compound, space group, case, functional, remark, result, lab value
orthorhombic NiPdCoSi6, Imm2, -, DFT-r2SCAN, -, electronic density of states near the Fermi level (within about 0.2 eV) 0.139 states/eV per atom, -
tetragonal ordered Hf0.5Ti0.5S2, P-4m2, -, MACE-MPA-0 (machine-learned potential), -, average volume per atom 19.2 Å³ per atom, -
orthorhombic PdZrSi2, Pmn21, "+2% uniaxial strain along [001], other dimensions held", DFT-PBEsol, -, electronic density of states near the Fermi level (within about 0.2 eV) 0.286 states/eV per atom; ΔE vs. the undeformed cell 4.743 meV atom⁻¹; uniaxial tensile stress (negative in compression) 4.754 GPa, -
W3MoS7Te, -, "sheet, +2.4% biaxial strain in its plane", PW91, doubtful, ionization energy 5.19 eV, -
Ba2SrZr3O9, P-3m1, -, SevenNet-l3i5 (machine-learned potential), without LO-TO splitting, ω_max(Γ) 792 cm^-1, -
Ni, Fm-3m, -, DFT-PBEsol, -, elastic stiffness c12 186.6 GPa; elastic stiffness c44 149.3 GPa; highest spin moment of any atom 0.701 Bohr magnetons, "C12 147.3 GPa (cubic, single crystal, 298 K), C44 123.5 GPa (fcc, single crystal, 300 K, adiabatic), ordered moment 0.6 μB (fcc, for Ni, 0 K, neutron diffraction)"
InAlPSb, P3m1, -, PBE+D3(BJ), -, formation enthalpy -0.18 eV atom⁻¹, -
tetragonal Sr2NaSiI, P4mm, +2% uniaxial strain along [001], PET-OMat-S (machine-learned potential), -, lowest zone-centre optic mode frequency (negative when imaginary) 42.50 cm^-1, -
cubic ordered LaSe0.75S0.25, Pm-3m, on the lattice of Lu4Se3S, PET-OMat-S (machine-learned potential), -, elastic stiffness c11 479.4 GPa; elastic stiffness c12 46.80 GPa; elastic stiffness c44 -1.44 GPa, -
CdHgSSe, P3m1, -, PET-OMAD-S (machine-learned potential), -, elastic stiffness c44 12.00 GPa; Poisson's ratio ν_H in the Hill approximation 0.379; longitudinal acoustic velocity (polycrystalline average) 3.344 km s⁻¹; transverse sound velocity v_t of the polycrystalline aggregate 1.477 km s⁻¹; Debye temperature from elastic constants 166.1 K, -
defect chalcopyrite cadmium indium telluride, -, -, DFT-PBEsol, -, formation enthalpy -0.32 eV atom⁻¹, -
Li2AgSb, Cmcm, +2.4% biaxial strain in the (001) plane, DFT-PBE, without LO-TO splitting, ω_max(Γ) 320 cm^-1, -
orthorhombic Sc2BiN3, Immm, -, DFT-HSE06, -, calculated E_gap 1.17 eV, -
t-hafnia, -, -, DFT-PBE, doubtful, lowest zone-centre optic mode frequency (negative when imaginary) 41.60 cm^-1, -
rhombohedral AlLu2YN4, R3m, -, DFT-r2SCAN, -, hole effective mass m_h* harmonically averaged over directions 0.393 m0, -
orthorhombic ordered In0.25Ga0.75As0.5Sb0.5, Cmm2, -, PBE+D3, -, calculated E_gap 0.00 eV, -